compound & case & theory & remark & [E(P↑) − E(P↓)]/A [J m-2] \\
\hline
short-circuited TiN(111)/Pca2_1-Hf₀.₅Zr₀.₅O₂(001)/TiN(111) heterostructure with each electrode terminated by its Ti plane & 8 cation planes thick, ordered alloy, rock-salt TiN strained to fit the film, abrupt single-domain model, polarization counted from cubic fluorite, with 1/2 F added for each outermost cation at its top interface & PBEsol with a finer k-mesh on r²SCAN+rVV10 geometries & not checked against measurements & -0.12 \\